Calculated properties

- thermal ALD of TaN on N-terminated ε-TaN(10-11) from Ta(CH3)3Cl2, then (CH3)2NNH2, doses: 10 Pa for 2 s then 100 Pa for 10 s, with 5 s purges: a mean-field microkinetic model on optB88-vdW//rev-vdW-DF2 (worse than guessing on published processes) (remark: this model missed its lab check; the model lacks some of a nitride's states, so a lack of growth may be false; growth from the precursor alone may be false; the model has no sink for the precursor's carbon, so any that stays limits growth; no growth of TaN, with solid C favoured; that may be false, as this functional puts deposition too far uphill) net number of N atoms deposited per unit area per cycle at 100 °C 0.00 atoms/nm², net number of Ta atoms deposited per unit area per cycle at 100 °C 0.00 atoms/nm², net number of N atoms deposited per unit area per cycle at 200 °C 0.0055 atoms/nm², net number of Ta atoms deposited per unit area per cycle at 200 °C 0.00 atoms/nm², net number of N atoms deposited per unit area per cycle at 300 °C 0.0063 atoms/nm², net number of Ta atoms deposited per unit area per cycle at 300 °C 0.00 atoms/nm²